Computed values

Crystal & Space group & Functional & Result \\
\hline
YSeF & P4/nmm, tetragonal & rev-vdW-DF2 & effective mass of electrons 0.39 m₀ \\
Zn6S3Se2Te & P3m1, trigonal & HISS & calculated smallest direct gap 1.662 eV; directional harmonic mean hole mass ⟨1/m_h*⟩⁻¹ 0.327 m₀ \\